DFT results

Task: estimate the r2SCAN+D3(BJ) result for the (101̄0) ScAgGa surface (No. 189) (19.2 Å thick).
Answer: work function 3.92 eV

Task: estimate the HISS result for the (0001) Pd₂TeSe₆ surface (No. 162) (19.4 Å thick).
Answer: work function 5.35 eV

Q: What does PBEsol give for the (110) CrIrAl₂ surface (No. 225) (6.4 Å thick)?
A: The work function is 4.85 eV.

Q: What does LDA give for the (010) Sc₂NiAs surface (No. 38) (3.7 Å thick)?
A: The work function is 3.52 eV.

Task: estimate the LDA result for a thin (110)-oriented layer of SrCa₄Mg (thickness t ≈ 8 Å (ordered-cell indices), La substitution at the outermost Ca sites).
Answer: work function 3.06 eV

Task: estimate the vdW-DF-C09 result for the (100) TaAsTe surface (No. 71) (7.1 Å thick).
Answer: work function 4.92 eV

Task: estimate the r2SCAN result for the (11-20) surface of Nb2GaC (R-3m) (6.2 Å film).
Answer: work function 3.59 eV

Task: estimate the r2SCAN result for the (100) surface of CoGa2 (I4/mmm) (7.9 Å film).
Answer: work function 4.59 eV

Task: estimate the BLYP result for the (112̄0) ScNbC₂ surface (No. 194) (8.0 Å thick).
Answer: work function 2.83 eV

Q: What does vdW-DF-C09 give for the (010) surface of LuB2C (Pbam) (13.5 Å film)?
A: The work function is 3.51 eV.

Q: What does PBEsol give for the (100) surface of Fe2Ge (I4/mmm) (7.6 Å film)?
A: The work function is 4.19 eV.

Task: estimate the PBEsol result for the (100) CaIrSn surface (No. 129) (4.4 Å thick).
Answer: work function 3.47 eV

Task: estimate the GAM result for the (100) surface of TaPtNiCu (I-4m2) (5.7 Å film).
Answer: work function 4.52 eV

Task: estimate the optB88-vdW result for the (110) surface of Y2PtIn (P4/mmm) (5.0 Å film).
Answer: work function 2.79 eV

Task: estimate the HSE12s result for the (100) Sc₅SnTe₅ surface (No. 12) (18.4 Å thick).
Answer: work function 3.70 eV

Task: estimate the r2SCAN+D4 result for an As_Se center in a sheet of Bi₂S₂Se (1 out of 7).
Answer: work function 6.36 eV